[rev-vdW-DF2] Sn2VGa (space group R3m): formation energy from the elements = 0.2 eV per atom